Relaxed structures from a DFT study of interstitial F at the Si core of the 30° Shockley partial in SiC (F-43m)

They can include metastable forms and reference structures, such as a clean host or a free molecule. Learned potentials proposed many of the starting structures, and made any amorphous part.

The defect in the perfect supercell (C288FSi288, charge +1), relaxed in r2SCAN:
577
Lattice="16.0065 -15.0911 0 16.0065 15.0911 0 0 0 12.3218" pbc="T T T"
Si 7.115 -5.031 -0.001
C 28.438 -3.179 -0.001
Si 3.559 -2.515 0
C 16.005 1.883 0
Si 12.449 2.506 0.001
C 12.45 4.398 0.006
C 17.784 4.399 0.003
Si 14.232 5.021 0.008
Si 19.563 5.03 0
C 14.232 6.911 0.017
C 19.564 6.916 0.003
Si 16.015 7.541 0.011
Si 21.343 7.546 0.001
C 16.014 9.429 0.013
C 21.343 9.432 0.001
Si 17.795 10.06 0.005
C 17.785 11.946 0.001
Si 14.226 12.57 0.001
Si 16.004 15.087 -0.001
Si 10.701 7.422 0.054
Si 12.612 10.033 0.12
C 10.941 9.224 0.465
Si 15.114 -12.58 1.538
C 15.115 -10.694 1.537
C 20.452 -10.69 1.537
Si 11.558 -10.063 1.537
Si 16.893 -10.064 1.537
C 11.558 -8.177 1.538
C 16.894 -8.177 1.536
C 22.235 -8.175 1.535
Si 8.002 -7.546 1.539
Si 13.335 -7.549 1.537
Si 18.671 -7.548 1.534
C 8.002 -5.66 1.539
C 13.335 -5.663 1.536
C 18.672 -5.661 1.531
C 24.034 -5.664 1.526
Si 9.78 -5.032 1.538
Si 15.112 -5.034 1.535
Si 20.447 -5.03 1.528
C 25.794 -3.178 1.515
C 4.446 -3.144 1.54
C 9.779 -3.146 1.538
C 15.113 -3.147 1.535
C 20.447 -3.145 1.527
Si 6.225 -2.516 1.539
Si 11.557 -2.519 1.537
Si 16.889 -2.517 1.533
Si 22.221 -2.512 1.525
Si 27.568 -2.529 1.542
C 0.888 -0.63 1.54
C 6.223 -0.629 1.538
C 11.558 -0.632 1.538
C 16.891 -0.631 1.535
C 22.226 -0.629 1.526
C 27.563 -0.642 1.534
Si 2.668 0 1.539
Si 8.002 -0.003 1.538
Si 13.336 -0.006 1.538
Si 18.668 0 1.532
Si 24.003 0.002 1.526
Si 29.342 -0.006 1.539
C 2.666 1.885 1.538
C 8.002 1.885 1.538
C 13.338 1.881 1.541
C 18.671 1.886 1.537
C 24.006 1.886 1.531
C 29.341 1.88 1.537
Si 4.444 2.513 1.538
Si 9.78 2.508 1.54
Si 15.117 2.509 1.542
Si 20.448 2.517 1.534
Si 25.785 2.514 1.535
C 9.784 4.4 1.54
C 15.118 4.396 1.548
C 20.45 4.402 1.539
C 25.785 4.399 1.537
Si 6.223 5.027 1.538
Si 16.898 5.026 1.545
Si 22.229 5.033 1.537
C 22.23 6.918 1.54
Si 8.006 7.538 1.542
Si 18.679 7.545 1.545
C 18.68 9.431 1.546
Si 20.458 10.061 1.542
C 15.122 11.942 1.545
Si 16.902 12.577 1.543
Si 11.575 4.993 1.566
C 11.594 6.875 1.599
C 16.899 6.914 1.55
Si 13.378 7.519 1.581
C 13.437 9.406 1.637
Si 15.181 10.056 1.584
Si 25.806 -5.058 1.729
C 16.004 -13.208 3.078
Si 17.783 -12.578 3.078
C 12.447 -10.694 3.077
C 17.783 -10.692 3.077
Si 14.225 -10.064 3.077
Si 19.561 -10.063 3.077
C 8.89 -8.175 3.078
C 14.225 -8.178 3.076
C 19.562 -8.176 3.074
Si 10.669 -7.547 3.078
Si 16.002 -7.549 3.075
Si 21.338 -7.548 3.074
C 10.668 -5.662 3.078
C 16.002 -5.662 3.074
C 21.341 -5.661 3.067
Si 7.115 -5.031 3.08
Si 12.445 -5.034 3.076
Si 17.778 -5.032 3.071
Si 23.113 -5.029 3.069
C 28.459 -3.156 3.085
C 7.113 -3.144 3.079
C 12.446 -3.147 3.077
C 17.779 -3.146 3.071
C 23.116 -3.145 3.06
Si 3.561 -2.514 3.081
Si 8.891 -2.518 3.078
Si 14.223 -2.519 3.075
Si 19.553 -2.514 3.067
Si 24.892 -2.516 3.06
C 3.556 -0.629 3.079
C 8.89 -0.631 3.078
C 14.225 -0.633 3.078
C 19.557 -0.629 3.07
C 24.895 -0.633 3.062
C 30.232 -0.634 3.079
Si -0.001 -0.002 3.08
Si 5.335 -0.001 3.079
Si 10.669 -0.006 3.079
Si 16.002 -0.004 3.076
Si 21.333 0.004 3.066
Si 26.675 -0.003 3.072
C 5.334 1.886 3.078
C 10.67 1.882 3.08
C 16.004 1.882 3.081
C 21.337 1.888 3.072
C 26.674 1.882 3.074
Si 7.112 2.512 3.079
Si 12.453 2.498 3.088
Si 17.782 2.514 3.078
Si 23.115 2.519 3.07
Si 28.453 2.512 3.077
C 7.114 4.401 3.078
C 12.46 4.38 3.1
C 17.784 4.4 3.084
C 23.117 4.403 3.075
Si 8.893 5.022 3.083
Si 14.239 5.013 3.097
Si 19.563 5.031 3.08
Si 24.896 5.031 3.076
C 8.899 6.913 3.083
C 14.249 6.898 3.113
C 19.564 6.917 3.084
Si 10.683 7.519 3.127
Si 16.026 7.538 3.101
Si 21.343 7.547 3.081
C 16.045 9.425 3.114
C 21.344 9.433 3.082
Si 12.484 10.053 3.137
Si 17.81 10.06 3.097
C 17.789 11.946 3.084
Si 14.234 12.572 3.085
C 10.703 9.406 3.197
Si 15.115 -12.578 4.618
C 15.114 -10.693 4.617
C 20.451 -10.691 4.617
Si 11.558 -10.062 4.617
Si 16.892 -10.064 4.617
C 11.558 -8.177 4.617
C 16.892 -8.177 4.615
C 22.229 -8.175 4.615
Si 8.003 -7.545 4.619
Si 13.335 -7.548 4.617
Si 18.668 -7.548 4.613
C 8.003 -5.659 4.62
C 13.334 -5.663 4.616
C 18.667 -5.661 4.609
C 24.006 -5.658 4.61
Si 9.78 -5.032 4.619
Si 15.11 -5.034 4.614
Si 20.44 -5.029 4.604
C 4.447 -3.144 4.622
C 9.78 -3.146 4.619
C 15.111 -3.148 4.614
C 20.443 -3.143 4.604
C 25.782 -3.145 4.603
Si 6.225 -2.516 4.62
Si 11.557 -2.519 4.618
Si 16.887 -2.517 4.611
Si 22.217 -2.509 4.598
Si 27.564 -2.516 4.618
C 0.888 -0.631 4.62
C 6.223 -0.629 4.619
C 11.558 -0.633 4.619
C 16.89 -0.631 4.615
C 22.223 -0.625 4.603
C 27.563 -0.632 4.615
Si 2.667 -0.001 4.62
Si 8.002 -0.003 4.619
Si 13.337 -0.009 4.621
Si 18.666 0.001 4.611
Si 24 0.007 4.6
Si 29.343 -0.002 4.618
C 2.666 1.885 4.618
C 8.002 1.885 4.619
C 13.34 1.876 4.626
C 18.67 1.886 4.616
C 24.004 1.89 4.608
C 29.342 1.883 4.617
Si 4.444 2.513 4.618
Si 9.781 2.508 4.621
Si 15.118 2.506 4.625
Si 20.447 2.519 4.613
Si 25.784 2.516 4.613
C 9.784 4.397 4.623
C 15.123 4.391 4.634
C 20.45 4.403 4.619
C 25.785 4.401 4.616
Si 6.222 5.027 4.617
Si 11.567 5.012 4.636
Si 16.901 5.024 4.629
Si 22.228 5.035 4.615
C 16.905 6.91 4.637
C 22.23 6.919 4.62
Si 7.999 7.543 4.618
Si 13.354 7.532 4.647
Si 18.683 7.544 4.63
C 18.688 9.43 4.634
Si 15.139 10.056 4.643
Si 20.461 10.061 4.627
C 15.12 11.942 4.626
Si 16.9 12.575 4.624
Si 25.785 -5.03 4.66
C 11.574 6.897 4.65
C 13.362 9.42 4.661
C 21.326 -5.658 6.144
Si 17.77 -5.032 6.148
Si 23.095 -5.022 6.132
C 17.774 -3.146 6.149
C 23.105 -3.137 6.135
Si 19.547 -2.512 6.142
Si 24.879 -2.497 6.124
C 19.554 -0.627 6.148
C 24.887 -0.616 6.139
Si 21.328 0.009 6.142
Si 23.111 2.529 6.145
C 16.003 -13.208 6.159
Si 17.782 -12.578 6.158
C 12.446 -10.692 6.157
C 17.782 -10.692 6.157
Si 14.225 -10.063 6.157
Si 19.559 -10.064 6.156
C 8.891 -8.174 6.159
C 14.224 -8.178 6.157
C 19.558 -8.176 6.154
Si 10.669 -7.547 6.158
Si 16.001 -7.549 6.155
Si 21.332 -7.546 6.151
C 10.669 -5.661 6.159
C 15.998 -5.663 6.153
Si 7.116 -5.031 6.162
Si 12.447 -5.034 6.157
C 7.114 -3.145 6.16
C 12.447 -3.147 6.158
C 28.453 -3.148 6.16
Si 3.558 -2.516 6.162
Si 8.892 -2.517 6.159
Si 14.224 -2.52 6.157
C 3.555 -0.63 6.16
C 8.891 -0.63 6.159
C 14.226 -0.635 6.16
C 30.231 -0.632 6.16
Si 5.334 -0.002 6.159
Si 10.669 -0.005 6.159
Si 16.003 -0.005 6.158
Si 26.67 0.005 6.15
C 5.333 1.885 6.159
C 10.67 1.883 6.161
C 16.006 1.881 6.163
C 21.335 1.892 6.15
C 26.673 1.887 6.154
Si 7.112 2.512 6.159
Si 12.45 2.505 6.166
Si 17.784 2.512 6.16
Si 28.453 2.515 6.157
C 7.112 4.401 6.158
C 12.453 4.392 6.174
C 17.787 4.398 6.167
C 23.116 4.41 6.153
Si 8.891 5.025 6.16
Si 14.233 5.021 6.174
Si 19.564 5.03 6.162
Si 24.896 5.033 6.156
C 8.892 6.916 6.158
C 14.235 6.909 6.184
C 19.567 6.915 6.167
Si 10.673 7.535 6.174
Si 16.015 7.54 6.176
Si 21.345 7.546 6.163
C 10.678 9.425 6.162
C 16.015 9.427 6.181
C 21.346 9.432 6.165
Si 12.459 10.058 6.182
Si 17.794 10.059 6.171
C 17.786 11.945 6.165
Si 14.229 12.574 6.163
Si 16.005 15.089 6.16
Si 25.766 -5.017 7.622
Si 15.114 -12.578 7.698
C 15.114 -10.693 7.698
C 20.449 -10.691 7.697
Si 11.558 -10.06 7.698
Si 16.891 -10.064 7.697
C 11.558 -8.176 7.698
C 16.89 -8.178 7.696
C 22.224 -8.174 7.693
Si 8.004 -7.545 7.7
Si 13.336 -7.548 7.698
Si 18.664 -7.549 7.693
Si 23.997 -7.547 7.687
C 8.004 -5.66 7.701
C 13.335 -5.662 7.697
C 18.654 -5.662 7.687
C 23.988 -5.652 7.67
Si 9.781 -5.032 7.699
Si 15.112 -5.034 7.696
Si 20.419 -5.027 7.674
C 4.446 -3.145 7.702
C 9.78 -3.146 7.699
C 15.113 -3.148 7.697
C 20.432 -3.141 7.68
C 25.767 -3.127 7.659
Si 6.225 -2.517 7.7
Si 11.558 -2.519 7.698
Si 16.888 -2.518 7.693
Si 22.199 -2.499 7.664
Si 27.557 -2.509 7.687
C 0.886 -0.632 7.701
C 6.223 -0.63 7.7
C 11.559 -0.632 7.699
C 16.892 -0.632 7.697
C 22.217 -0.616 7.679
C 27.558 -0.627 7.693
Si 2.666 -0.002 7.7
Si 8.001 -0.003 7.699
Si 13.337 -0.007 7.7
Si 18.668 -0.001 7.693
Si 23.987 0.039 7.664
Si 29.342 0 7.697
C 2.665 1.884 7.699
C 8.001 1.885 7.699
C 13.339 1.88 7.704
C 18.672 1.885 7.699
C 23.998 1.911 7.682
C 29.341 1.884 7.698
Si 4.443 2.512 7.698
Si 9.78 2.51 7.7
Si 15.118 2.508 7.704
Si 20.449 2.517 7.695
Si 25.783 2.523 7.692
C 9.781 4.4 7.701
C 15.12 4.396 7.711
C 20.452 4.402 7.701
C 25.786 4.405 7.697
Si 6.219 5.027 7.696
Si 11.561 5.023 7.708
Si 16.899 5.026 7.708
Si 22.23 5.034 7.698
C 11.559 6.915 7.717
C 16.899 6.912 7.714
C 22.232 6.918 7.702
Si 13.342 7.54 7.72
Si 18.678 7.543 7.708
C 13.335 9.428 7.729
C 18.677 9.43 7.71
Si 15.12 10.057 7.716
Si 20.456 10.06 7.705
C 15.114 11.943 7.705
Si 16.896 12.574 7.703
Si 24.838 -2.412 9.143
C 16.003 -13.209 9.239
Si 17.782 -12.579 9.239
C 12.447 -10.691 9.238
C 17.781 -10.693 9.238
Si 14.225 -10.063 9.238
Si 19.558 -10.065 9.237
C 8.892 -8.174 9.24
C 14.225 -8.177 9.238
C 19.556 -8.178 9.235
Si 21.328 -7.55 9.23
Si 10.67 -7.547 9.239
Si 16.002 -7.549 9.237
C 10.67 -5.661 9.239
C 16.001 -5.663 9.237
C 21.295 -5.661 9.213
Si 7.115 -5.031 9.241
Si 12.447 -5.033 9.238
Si 17.775 -5.032 9.234
Si 23.032 -5.016 9.17
C 7.113 -3.145 9.24
C 12.447 -3.147 9.238
C 17.778 -3.147 9.233
C 23.087 -3.126 9.198
C 28.445 -3.145 9.234
Si 3.557 -2.517 9.242
Si 8.891 -2.517 9.239
Si 14.224 -2.52 9.238
Si 19.551 -2.514 9.228
C 3.554 -0.63 9.24
C 8.891 -0.63 9.239
C 14.226 -0.633 9.239
C 19.558 -0.629 9.232
C 24.871 -0.564 9.195
C 30.229 -0.633 9.239
Si 5.334 -0.002 9.24
Si 10.669 -0.005 9.239
Si 16.003 -0.004 9.238
Si 21.332 0.006 9.227
Si 26.669 0.013 9.228
C 5.333 1.885 9.239
C 10.67 1.884 9.24
C 16.006 1.882 9.243
C 21.338 1.889 9.235
C 26.674 1.892 9.235
Si 7.111 2.512 9.238
Si 12.449 2.507 9.243
Si 17.784 2.512 9.24
Si 23.114 2.524 9.233
Si 28.454 2.517 9.237
C 7.111 4.401 9.238
C 12.45 4.397 9.247
C 17.786 4.399 9.246
C 23.118 4.406 9.239
Si 8.888 5.023 9.237
Si 14.231 5.023 9.25
Si 19.564 5.029 9.242
Si 24.897 5.032 9.239
C 8.884 6.917 9.231
C 19.565 6.915 9.246
Si 10.652 7.542 9.241
Si 21.344 7.546 9.243
C 10.643 9.442 9.167
C 21.344 9.431 9.243
Si 17.789 10.059 9.248
C 17.783 11.944 9.244
Si 14.226 12.575 9.241
Si 16.004 15.089 9.24
C 14.228 6.912 9.258
Si 16.01 7.54 9.253
C 16.006 9.427 9.255
Si 12.44 10.071 9.256
Si 25.513 -4.833 10.32
C 25.707 -3.024 10.645
C 23.936 -5.646 10.707
Si 15.114 -12.579 10.779
C 15.114 -10.694 10.779
C 20.451 -10.69 10.778
Si 11.558 -10.062 10.779
Si 16.892 -10.064 10.778
C 11.558 -8.177 10.779
C 16.892 -8.178 10.778
C 22.23 -8.171 10.774
Si 8.003 -7.545 10.781
Si 13.336 -7.548 10.779
Si 18.668 -7.549 10.777
Si 24.005 -7.547 10.758
C 8.003 -5.66 10.781
C 13.336 -5.662 10.778
C 18.667 -5.662 10.776
Si 9.781 -5.032 10.78
Si 15.112 -5.034 10.777
Si 20.438 -5.029 10.773
C 4.446 -3.145 10.782
C 9.78 -3.146 10.779
C 15.113 -3.148 10.777
C 20.444 -3.144 10.768
Si 6.225 -2.516 10.78
Si 11.558 -2.519 10.779
Si 16.889 -2.518 10.775
Si 22.214 -2.507 10.759
Si 27.547 -2.515 10.754
C 0.885 -0.632 10.781
C 6.223 -0.63 10.78
C 11.558 -0.632 10.779
C 16.892 -0.632 10.777
C 22.224 -0.625 10.767
C 27.557 -0.633 10.775
Si 2.666 -0.002 10.78
Si 8.001 -0.003 10.779
Si 13.337 -0.006 10.78
Si 18.669 -0.001 10.775
Si 23.998 0.015 10.766
Si 29.34 -0.003 10.778
C 2.665 1.884 10.779
C 8.001 1.885 10.779
C 13.338 1.882 10.782
C 18.672 1.885 10.779
C 24.004 1.894 10.775
C 29.341 1.882 10.778
Si 4.444 2.513 10.779
Si 9.78 2.508 10.78
Si 15.117 2.51 10.783
Si 20.449 2.517 10.777
Si 25.785 2.518 10.777
C 9.78 4.4 10.779
C 15.118 4.397 10.789
C 20.451 4.401 10.781
C 25.786 4.402 10.779
Si 6.221 5.028 10.777
Si 11.56 5.017 10.782
Si 16.898 5.026 10.786
Si 22.229 5.033 10.78
C 11.556 6.921 10.788
C 16.898 6.913 10.791
C 22.231 6.917 10.782
Si 13.344 7.536 10.799
Si 18.678 7.544 10.786
C 13.324 9.424 10.811
C 18.677 9.43 10.786
Si 15.124 10.058 10.792
Si 20.456 10.06 10.783
C 15.112 11.942 10.784
Si 16.896 12.574 10.783
F 26.325 -4.982 11.727
C 16.002 -13.21 12.319
Si 17.782 -12.579 12.319
C 12.447 -10.694 12.319
C 17.783 -10.692 12.318
Si 14.225 -10.064 12.319
Si 19.561 -10.063 12.318
C 8.891 -8.175 12.32
C 14.225 -8.178 12.319
C 19.564 -8.175 12.316
Si 10.669 -7.547 12.32
Si 16.002 -7.549 12.318
Si 21.34 -7.547 12.317
C 10.669 -5.661 12.32
C 16.002 -5.663 12.317
C 21.348 -5.659 12.311
Si 12.446 -5.033 12.318
Si 17.777 -5.032 12.315
Si 23.12 -5.017 12.306
C 7.113 -3.145 12.321
C 12.446 -3.147 12.318
C 17.78 -3.146 12.314
C 23.111 -3.142 12.3
Si 8.891 -2.518 12.32
Si 14.224 -2.519 12.317
Si 19.554 -2.514 12.311
Si 24.879 -2.513 12.286
C 3.555 -0.629 12.321
C 8.89 -0.63 12.32
C 14.225 -0.633 12.319
C 19.559 -0.63 12.313
C 24.894 -0.631 12.307
C 30.227 -0.638 12.32
Si 5.334 -0.001 12.32
Si 10.669 -0.005 12.32
Si 16.003 -0.004 12.318
Si 21.334 0.003 12.311
Si 26.673 -0.003 12.316
C 5.334 1.886 12.319
C 10.669 1.884 12.32
C 21.338 1.887 12.315
C 26.674 1.882 12.317
Si 7.112 2.511 12.319
Si 17.783 2.513 12.32
Si 23.115 2.52 12.316
Si 28.453 2.512 12.319
C 7.112 4.402 12.318
C 23.117 4.403 12.319
Si 8.888 5.02 12.318
Si 24.897 5.031 12.319
C 8.895 6.925 12.314
